β-gallia, diffusion of interstitial Ge, path: the lowest for long-range travel along one line, charge +2; HSE06 (remark: not checked against measurements); E_mig 0.88 eV
a-In–Ga–Zn–O with cation ratio In:Ga:Zn = 1:1:2, Zn atom (bonded to 4 O; 3.79 Å from the defect) at an O vacancy (charge +2; the missing O was bonded to 1 In and 2 Ga; nearest metals In at 2.2 Å, Ga at 3.0 Å, Ga at 3.0 Å, Zn at 3.1 Å and Ga at 3.4 Å); LAK on r2SCAN geometries (remark: such values missed their lab check; a learned potential made the glass); ⁶⁷Zn C_Q -24.9 MHz
gaseous Ni(iPr-dad)2, iPr-dad: 1,4-diisopropyl-1,4-diazabutadiene; PBE0-D3(BJ); molecular dipole moment 0.10 D; HOMO energy (E_HOMO) -4.38 eV; calculated HOMO/LUMO gap, ΔE(H-L) 2.81 eV; zero-point vibration energy 1226.6 kJ/mol; S° at 298 K 709 J/(mol K)
reaction CHClBr2(g) + e⁻ → CHBr2⁺(g) + Cl⁻(g) + e⁻; PBE0-D3(BJ)//ωB97X-D3(BJ) (remark: not checked against measurements); thermochemical threshold Eth(0 K) 7.71 eV
α-cristobalite SiO2(101) surface with a coverage of 4.9 F/nm², etch step (*O)2SiF2 + H2O(g) → (*O)SiF2(OH) + *OH (H2O breaking the Si-O back bond; once the site has reacted with 1 HF), A_cell = 1.63 nm²; rev-vdW-DF2//r2SCAN+rVV10 (remark: r2SCAN+rVV10 missed its lab check on barriers; a lower path may exist); E(TS) − E(adsorbed reactants) 1.07 eV; energy of the transition state with respect to the infinitely separated reactants 0.81 eV; reverse activation energy 0.83 eV; overall energy barrier (largest rise from any state to a later one) 1.07 eV
gas-phase dissociative ionization e⁻ + Ta(NtBu)F → Ta(NtBu)⁺ + F + 2 e⁻; B2GP-PLYP-D3(BJ)//ωB97X-D3(BJ) (remark: not checked against measurements; a ground state's spin is unsure); thermochemical threshold Eth(0 K) 12.84 eV
gaseous SiFBr2, name: dibromofluorosilyl radical; PBE0-D3(BJ)//ωB97X-D3(BJ); ionization energy (adiabatic) 8.01 eV
SrTiO3/CaZrO3 superlattice (perovskite structure, (111) orientation), 3 and 1 cation planes in turn, stress-free, space group R3; r2SCAN+rVV10 (remark: not checked against measurements); O contribution to the valence band maximum 0.96; proportion of the conduction band edge derived from titanium states 0.85; proportion of the conduction band edge derived from oxygen states 0.06; proportion of the conduction band edge derived from zirconium states 0.06
Y2O3(s) (Ia-3), etch reaction 1/2 Y2O3(s) + 3 Hacac(g) → Y(acac)3(g) + 1.5 H2O(g); rev-vdW-DF2//r2SCAN+rVV10 (remark: only r2SCAN+rVV10 has a lab check's verdict); ΔE_rxn per atom removed (overall reaction) -0.22 eV
Al_5 on Ru(0001)-(2×2)-O (0.25 ML, hcp sites), before reaction with the surface; PBEsol (remark: the same calculation in r2SCAN+rVV10 missed its lab check; a larger cell may hold a lower, longer shape; rests on an intact structure that is metastable against reacting with the surface); energy of the heaped or upright form less the flat-lying form 1.13 eV
gas-phase electron-impact dissociative ionization e + Ta(OH)4 → Ta(OH)3⁺ + OH + 2e; r2SCAN-D4//ωB97X-D3(BJ) (remark: not checked against measurements); thermochemical threshold Eth(0 K) 10.71 eV
Cu2O(100) with 5.6 bridging OH per nm² (a model of copper's native oxide), reaction O-H* + hexyne → O-(hexyne·H)* (hexyne = 3-hexyne), 1.43 nm² cell; r2SCAN+rVV10; transition-state Bader charge of the reacting O atom -1.10 e; transition-state Bader charge of the reacting C atom -0.25 e
wz-AlN:In (8.33 at.% of cations) with In in unbroken [0001] columns, fully relaxed Al44In4N48 supercell; LDA; √(C33^D/ρ) 10.18 km/s
layered hexagonal AlN alloyed with Zn and Ti (4.17% and 4.17% of the cation sublattice, respectively), flat layers imposed, fully relaxed Al44Zn2Ti2N48 supercell, one special quasi-random structure; r²SCAN (remark: not checked against measurements); unit-cell dimension a 3.305 angstrom; unit-cell edge c 4.171 angstrom
(3-dimethylaminopropyl)dimethylindium adsorbed on bare wurtzite ZnO(10-10), non-dissociative adsorption, θ = 0.75 nm⁻²; r2SCAN+rVV10 (remark: partly dissociated, with a bond stretched by over 18%); net charge of the adsorbed species by Bader partitioning 0.11 e; E_vac(after adsorption) − E_vac(before adsorption) -0.78 eV
reaction Cu(CH3C(O)CHC(CH2)O)(acac)* → Cu(acac)* + CH3C(O)CHC(CH2)O* on Al-terminated θ-CuAl2(001), acac: acetylacetonate; harmonic transition-state theory on r2SCAN+rVV10//rev-vdW-DF2 (remark: the same calculation in rev-vdW-DF2 missed its lab check on barriers; the surface itself rearranges); base-10 logarithm of the per-site reverse rate constant in s⁻¹ at 300 °C and unit coverages 0.4